Simulation summary

* MgHg4SeTe4 (No. 44), (1 0 0) facet, t_film = 9.1 Å: r2SCAN surface energy 0.2 J/m2
* Bi2Ge3O9 (P63/m), Ir substituting for Bi, 1 in 4: M06-2X computed widest gap near the Fermi level 6.792 eV, computed gap between filled and empty levels 6.792 eV
* Ag2AuGaF6 (C2/m), neutral O interstitial, 30-atom cell: PBEsol computed gap between filled and empty levels 0.100 eV
* Zr2Pd2Cu2GaAl (No. 115), neutral Ga_Al center, 32-atom supercell, elemental reference states: optPBE-vdW (remark: doubtful: it includes the strain energy of another functional's geometry) defect formation energy 0.3 eV
* ScPt4Al3 (No. 166), (11-20) facet, t_film = 4.3 Å: r2SCAN work function 4.4 eV
* Au2Cu (I4/mmm): r2SCAN+SOC density of states within about 0.4 eV of the Fermi level 0.279 states/eV per atom
* alpha-copper(II) orthovanadate (No. 2), Re_V center, 1/4 substitution: r2SCAN net spin moment of the cell 4 μB, largest spin moment on one atom 0.609 μB
* Sr4MoWO8 (No. 65): HSE06 largest spin moment on one atom 2.133 μB
* zinc molybdate (No. 13): HSE06 computed band gap 3.7 eV; vs expt.: band gap 3.22 eV (wolframite)
* Ta7MoSi4 (No. 74), far configuration: HSE06 (remark: doubtful: it includes the strain energy of another functional's geometry) interaction energy of the pair (negative for attraction) 0.003 eV
* Ti3Ir2Pd (P4/mmm), neutral Ti-on-Pd antisite, 24-atom cell: SOGGA11 density of states within about 0.4 eV of the Fermi level 1.137 states/eV per atom
* Ca4BiSb3O14 (C2/m): HSE06 mean distance from Bi to its 6 nearest neighbours 2.057 Å, mean distance from Sb to its 6 nearest neighbours 1.980 Å
* alpha-yttrium disilicate (No. 2), neutral v_O center (site 4 of 14), 44-atom supercell, elemental reference states: LDA (remark: doubtful: it includes the strain energy of another functional's geometry) defect formation energy 6.3 eV
* In2SeS (No. 31), (1 1 0) facet, t_film = 3.8 Å: HSE06 mean distance to the nearest neighbour 2.541 Å, distance between the film's outermost nuclei 2.529 Å, shortest distance between two atoms 2.467 Å
* Mg6In2N (No. 225), (1 1 1) facet, t_film = 20.4 Å: r2SCAN work function 3.9 eV
* V3GaC (No. 63), (1 1 0) facet, t_film = 5.7 Å: r2SCAN density of states within about 0.2 eV of the Fermi level 0.844 states/eV per atom
* Ga7N2P5 (No. 119): PBEsol bulk modulus 102 GPa
* PtNb2Se6 (No. 12): HSE06+D3(BJ) computed band gap 0.0 eV
* YGaI4 (No. 12), two-dimensional crystal, 1 ML: LDA (remark: doubtful) mean electron mass 0.59 m_e
* YSc2GaO (No. 63): HSEsol+SOC (remark: doubtful: it includes the strain energy of another functional's geometry) energy of mixing from Y3GaO and Sc3GaO in the Cmcm structure 58.35 meV/atom
* iridium oxide (No. 136), Ca_Ir center, 1/8 substitution: PET-OMat-S (machine-learned potential) substitution energy -3.6 eV
* Zr2VTe6, neutral Va_Te center (next to 2 V and 1 Zr) in a sheet, periodic cell with 27 atoms: TM work function 4.8 eV
* Fe4Co3Ni3 (No. 6), neutral v_Ni center (next to 4 Co, 6 Fe and 2 Ni), periodic cell with 40 atoms: r2SCAN (remark: doubtful: the cells may differ in a second way, such as a distortion that only some of them made, so their differences needn't come from the stated change) density of states within about 0.4 eV of the Fermi level 0.756 states/eV per atom, spin polarisation near the Fermi level -66.13 %, net spin moment of the cell 74.27 μB, largest spin moment on one atom 2.947 μB
* MgHgZnS3 (Imm2), (010) surface, 6.0 Å film: LDA ionization energy 5.9 eV
* Ta2NbP3 (No. 155): r2SCAN volume 16 Å³/atom
* Ti4MoAl3 (No. 123): SOGGA density of states within about 0.4 eV of the Fermi level 0.860 states/eV per atom
* Mg2SeTe (I-42d), (110) surface, 8.8 Å film: optB86b-vdW (remark: doubtful: it includes the strain energy of another functional's geometry) surface energy 0.5 J/m2
* NbCrPt6 (P4/mmm), V substituting for Cr, 1 in 4: PBEsol+DMFT largest lasting moment of a d shell in the paramagnet 4.242 μB, largest instantaneous moment of a d shell 4.341 μB
* Cd3ZnSe4 (No. 25): r2SCAN lattice constant a 4.235 Å, lattice constant b 8.513 Å, lattice constant c 6.032 Å
* CaInClBr2 (Cmcm), (100) surface, 8.5 Å film: LDA ionization energy 6.0 eV
* ScBiGa4Al2N8 (No. 6): PBEsol (remark: doubtful) mean electron mass 0.65 m_e
* Al8PNAs2Bi2Sb2 (No. 6): PET-OMAD-S (machine-learned potential) volume 25 Å³/atom